Computed values

A (11-20) slab of rhombohedral SrCaNiZn in R3m, no. 160 (film thickness 4.2 Å) was studied in r²SCAN, where its average DOS within approximately ±0.2 eV of the Fermi level equals 0.423 states/eV per atom.